Computed values

SiH3I in Pmn21, fixed SiH3Br cell; HSE12s; calculated electronic band gap 4.68 eV
La2PdCu in P4/mmm; r2SCAN meta-GGA; calculated electronic band gap 0.00 eV
CaMgW2O8 in I-4; DD-RSH-CAM; calculated electronic band gap 6.58 eV
Li2GaVO4 in I-4; r²SCAN+SOC; calculated electronic band gap 1.31 eV
CdLiSeI in R3m, fixed LiHgSeI cell; evGW0@r²SCAN; calculated electronic band gap 2.79 eV
W2Ca3N6 in I4/mmm, under biaxial strain of -2.4% in the (001) plane; HSE06 hybrid DFT; calculated electronic band gap 0.00 eV
MgGeP2O8 in C2/m, uniaxial strain ∥ [001]: -1%; HSE06 hybrid DFT; calculated electronic band gap 5.50 eV
HgGa2SeTe3 in P1; HSE06 hybrid DFT; calculated electronic band gap 1.50 eV